DFT results

formula, system, method, remark, ⁶⁷Zn NQCC (C_Q) [MHz]
amorphous InGaZnO4 quenched at 3 K/ps, "Zn atom (bonded to 4 O; 2.40 Å from the defect) at an O vacancy holding two H (charge +2; as one H on metal and a hydroxyl; the missing O was bonded to 3 Ga; nearest metals Ga at 1.6 Å, Ga at 2.1 Å, Ga at 2.7 Å, Ga at 2.9 Å and In at 3.4 Å)", LAK on r2SCAN geometries, "such values missed their lab check; a learned potential made the glass; includes a lasting rearrangement of the glass; the sign means little, as η is near 1", -22.6